{"compound": "NbSiTi", "space_group": "P6̄2m", "system": "(101̄0) slab, slab thickness = 17.6 Å", "method": "LDA", "electronic DOS in a window of about ±0.2 eV centered on the Fermi energy [states/eV per atom]": 0.744}
{"compound": "A15 PdTi₃", "system": "vanadium on the Ti site, sublattice concentration 1/24", "method": "r2SCAN", "ΔE_sub [eV]": 0.18}
{"compound": "LaNi2Zn5", "system": "(010) film, about 7 Å thick (on the ordered crystal's own axes), with Cd for the outermost Zn", "method": "r2SCAN", "remark": "doubtful", "electronic DOS in a window of about ±0.2 eV centered on the Fermi energy [states/eV per atom]": 0.581}
{"compound": "TiCr2TeS5", "space_group": "Cm", "method": "rVV10", "formation enthalpy [eV per atom]": -0.86}
{"compound": "Mn2TiS4", "space_group": "C2/m", "system": "(110) surface, 9.4 Å film", "method": "HSE03", "net magnetic moment μ [μ_B/atom]": 1.33}
{"compound": "Pt₃Ti₅", "space_group": "P4̄m2", "system": "Au on the Pt site (Au_{Pt}) (12-fold site), sublattice concentration 1/12", "method": "BEEF-vdW", "remark": "doubtful: it includes the strain energy of another functional's geometry", "ΔE_sub [eV]": 1.31}
{"compound": "BiGaZr₆", "space_group": "Pm3̄", "system": "Ge on the Ga site (Ge_{Ga}), sublattice concentration 1/4", "method": "PET-OMAD-S (machine-learned potential)", "ΔE_sub [eV]": -0.47}
{"compound": "niobium", "system": "(001) thin film, ≈14 Å thick, Nb → Ti substitution at the outermost Nb sites", "method": "r2SCAN", "electronic DOS in a window of about ±0.2 eV centered on the Fermi energy [states/eV per atom]": 0.997, "spin polarisation in the vicinity of the Fermi level [%]": 8.95, "largest local magnetic moment (spin contribution) [μB]": 1.189}
{"compound": "Ba2SiS4", "space_group": "Ama2", "system": "Al substituting for Si, 1 in 4", "method": "HSE06", "remark": "doubtful: it includes the strain energy of another functional's geometry", "ΔE_sub [eV]": 1.31}
{"compound": "Mg3Zn4O7", "space_group": "R3", "system": "neutral O vacancy (site 3 of 3), 28-atom cell, from the pure elements", "method": "HSE06", "remark": "doubtful: it includes the strain energy of another functional's geometry", "formation enthalpy [eV]": 5.01}
{"compound": "Hf₃S₂Se₈Zr₂", "space_group": "Cm", "system": "freestanding sheet, 2-layer-thick film", "method": "HSE06+D3(BJ)", "ionization potential [eV]": 6.22}
{"compound": "Hf4GeC2Bi", "space_group": "P-6m2", "system": "Sb substituting for Ge, 1 in 4", "method": "PBEsol", "electronic DOS in a window of about ±0.4 eV centered on the Fermi energy [states/eV per atom]": 0.409}
{"compound": "In₂Pd₂Zn", "system": "(100) thin film, ca. 10 Å thick, in the ordered crystal's own setting, outermost In sites occupied by Tl", "method": "HSE06", "calculated band gap E_g [eV]": 0.00}
{"compound": "SrTa4O11", "space_group": "P6322", "method": "DD-RSH-CAM", "calculated widest DOS gap near the Fermi level E_F [eV]": 6.114, "calculated occupied-unoccupied gap [eV]": 6.114}
{"compound": "YbFe4Ge2", "space_group": "P42/mnm", "method": "r2SCAN", "remark": "4f moments left out", "electronic DOS in a window of about ±0.4 eV centered on the Fermi energy [states/eV per atom]": 0.708, "spin polarisation in the vicinity of the Fermi level [%]": -22.93, "largest local magnetic moment (spin contribution) [μB]": 2.315}
{"compound": "AlAsIn₄P₄", "space_group": "I4̄m2", "system": "(100) slab, slab thickness = 8.3 Å", "method": "HSE03", "calculated band gap E_g [eV]": 1.60}